MACE-MPA-0 (machine-learned potential) gives Ga4B3Sb7 (R3) an elastic modulus C44 of 24.82 GPa, a polycrystalline Poisson's ratio ν (Hill average) of 0.306, an estimated Vickers hardness (empirical correlation) of 4.236 GPa, a v_L (polycrystal) of 4.199 km s⁻¹, a transverse sound velocity v_t of the polycrystalline aggregate of 2.221 km s⁻¹ and a Debye temperature from elastic constants of 255.3 K. PET-OMat-S (machine-learned potential) predicts that Co8 Ir1 Ni1 (P3m1) has an elastic modulus C44 of 84.01 GPa, a polycrystalline Poisson's ratio ν (Hill average) of 0.263, a v_L (polycrystal) of 5.457 km s⁻¹, a transverse sound velocity v_t of the polycrystalline aggregate of 3.093 km s⁻¹ and a Debye temperature from elastic constants of 455.2 K. r²SCAN gives Rb3 Sb1 Se1 Te3 (R3m) an elastic modulus C44 of 5.30 GPa. GGA-PBEsol gives Al1 Cu1 Pt1 Sc1 (F-43m) an elastic modulus C44 of 56.34 GPa, a polycrystalline Poisson's ratio ν (Hill average) of 0.376, a v_L (polycrystal) of 4.684 km s⁻¹, a transverse sound velocity v_t of the polycrystalline aggregate of 2.090 km s⁻¹ and a Debye temperature from elastic constants of 283.8 K.